DFT results

formula, symmetry, system, functional, result, experimental value
CaAl2Se2S2, Cccm, -, AFQMC on cohesion (against r2SCAN), AFQMC correction to the cohesive energy 0.03 eV per atom, -
MgZn2P2, P-3m1, -, r²SCAN, net magnetic moment μ 0.00 μB per atom, -
La2Mn3ZnGe4, P-4m2, -, r²SCAN, bulk modulus B0 80 GPa, -
Ca6ZrO8, Fm-3m, -, HSE06, computed Eg 5.76 eV, -
K2NaInSb2, Cmce, -, G0W0@r2SCAN (with r2SCAN's spin-orbit coupling added), computed smallest direct gap from G0W0 with spin-orbit coupling 1.36 eV; computed difference between the direct and fundamental band gaps (G0W0+SOC) 0.00 eV, -
AgSc5S8, F-43m, -, r²SCAN, net magnetic moment μ 0.00 μB per atom, -
Zn5Se4S, R3m, -, G0W0@r2SCAN (with r2SCAN's spin-orbit coupling added), computed smallest direct gap from G0W0 with spin-orbit coupling 2.69 eV; computed difference between the direct and fundamental band gaps (G0W0+SOC) 0.00 eV, -
Na6Zn(SO4)4·2H2O, P-1, -, HSE06, computed min. direct gap 7.18 eV, -
DyScSb, P4/nmm, -, r²SCAN, E_form -1.00 eV per atom, -
4H-ZnS, P63mc, -, r²SCAN, E_form -0.98 eV per atom, ZnS (phase not stated): formation enthalpy = -205.98 kJ/mol (298.15 K)
SrCu2O3, Cmmm, -, DFT (HSE06), HSE06 band gap before the G0W0 quasiparticle correction 2.95 eV, -
NaSrBr3, R-3, (10-17) surface, r2SCAN+rVV10, specific surface energy 0.25 J/m², -